DFT results

| Formula | Symmetry | Case | Theory | Result | experimental value |
|---|---|---|---|---|---|
| Zn3NbTi2 | P4/mmm | - | r2SCAN | lattice constant a 2.836 Å; unit cell dimension c 11.49 Å | - |
| Ga2Zr2La | I4/mmm | - | r2SCAN | lattice constant a 4.355 Å; unit cell dimension c 12.53 Å; mass per unit volume 6.438 g/cm³; average nearest-neighbour interatomic distance 2.830 Å; shortest interatomic distance 2.546 Å | - |
| Nb2Ba3NaO9 | P-3m1 | - | r2SCAN | lattice constant a 5.893 Å; unit cell dimension c 7.304 Å | - |
| beta-TaNO | - | Lu incorporated on the Ta sublattice, x_Lu = 12.5% | r2SCAN | lattice constant a 5.058 Å; lattice parameter b 5.107 Å; unit cell dimension c 5.163 Å; mean dopant-site bond length (CN = 7) 2.258 Å; relative change in volume per atom 2.942 % | - |
| Hg3MgSe2Te2 | Cmm2 | S incorporated on the Se sublattice, on 1 of 8 sublattice sites | r2SCAN | lattice constant a 8.940 Å; lattice parameter b 8.963 Å; unit cell dimension c 6.284 Å; mean dopant-site bond length (CN = 4) 2.585 Å; relative change in volume per atom -0.804 % | - |
| AgIn5 | I4/mcm | Cd substituting for In (9-fold site), 1 in 20 | r2SCAN | lattice constant a 7.240 Å; unit cell dimension c 11.36 Å; mean dopant-site bond length (CN = 9) 3.133 Å; relative change in volume per atom -0.934 % | - |
| Al3CuY2 | P3m1 | Ag incorporated on the Cu sublattice, on 1 of 4 sublattice sites | r2SCAN | lattice constant a 4.471 Å; unit cell dimension c 7.236 Å; mean dopant-site bond length (CN = 10) 2.994 Å; relative change in volume per atom 1.213 % | - |
| chalcopyrite zinc tin arsenide | - | - | r2SCAN | lattice constant a 5.873 Å; unit cell dimension c 11.74 Å | a = 5.852 Å |
| Sn6ScCa | P4/mmm | Nb incorporated on the Sc sublattice, on 1 of 4 sublattice sites | PBEsol | lattice constant a 4.634 Å; unit cell dimension c 9.116 Å; mean dopant-site bond length (CN = 12) 3.173 Å; relative change in volume per atom -0.648 % | - |
| zircon lutetium orthovanadate | - | - | HSE06 | lattice constant a 7.035 Å; unit cell dimension c 6.210 Å | a = 7.024, c = 6.232 Å (zircon type) |
| Al2Ta3C | P4_132 | Be incorporated on the Al sublattice, x_Be = 6.25% | r2SCAN | lattice constant a 7.047 Å; mean dopant-site bond length (CN = 12) 2.827 Å; relative change in volume per atom -0.505 % | - |
| B1 scandium mononitride | - | Re incorporated on the Sc sublattice, x_Re = 6.25% | PBEsol | lattice constant a 4.440 Å; mean dopant-site bond length (CN = 6) 2.170 Å; relative change in volume per atom -1.766 % | - |